Computed values

PBEsol (partly with r2SCAN force constants) + T-matrix and Boltzmann transport run on ZnInGaO₄ in R3m, Si_In center, ordered host, 1×10²⁰ defects per cm³ in charge state +1, excluding free-carrier scattering (remark: the same calculation in r2SCAN missed its lab check on dopants that give free carriers; the defect's scattering is probably a little low; the real, disordered material conducts heat much less well) finished: mean phonon-defect scattering rate from the force-constant change alone (0.5 THz) = 0.0078 ns⁻¹, mean phonon-defect scattering rate from the force-constant change alone (1 THz) = 0.12 ns⁻¹, mean phonon-defect scattering rate from the force-constant change alone (1.5 THz) = 0.68 ns⁻¹, mean phonon-defect scattering rate from the force-constant change alone (2 THz) = 2.1 ns⁻¹, mean phonon-defect scattering rate from the force-constant change alone (3 THz) = 25 ns⁻¹, mean phonon-defect scattering rate from the force-constant change alone (4 THz) = 58 ns⁻¹
ωB97M-V//r2SCAN+rVV10 run on α-cristobalite SiO2(101) with 4.9 single silanols per nm², etch step (*O)2(*S)SiF + HCl(g) → (*O)(*S)SiClF + *OH (HCl breaking the Si-O back bond; S in place of one of the site's O neighbours), 1.63 nm² cell (remark: r2SCAN+rVV10 missed its lab check on barriers) finished: activation barrier (from the adsorbed state) = 1.46 eV, transition-state energy (relative to the separated reactants) = 1.19 eV, reverse barrier = 0.40 eV